First-principles data

[TM] LaRhNiP2 (P4/nmm): DOS within ~0.2 eV of EF = 0.378 states/eV per atom
[optB86b-vdW] Fe2CoAl (F-43m): DOS within ~0.2 eV of EF = 0.789 states/eV per atom, ⟨vF⟩ = 2.173 10⁵ m/s, spin polarization ratio near the Fermi energy = -23.88 %, highest spin magnetic moment among all atomic sites = 2.447 μ_B
[GGA-PBEsol] Ni2Cu (C2/c), (001) surface, 4.0 Å film: DOS within ~0.2 eV of EF = 1.605 states/eV per atom, spin polarization ratio near the Fermi energy = -77.14 %, highest spin magnetic moment among all atomic sites = 0.611 μ_B
[HSE06] Cu2GeSSe2 (Imm2): DOS within ~0.2 eV of EF = 0.057 states/eV per atom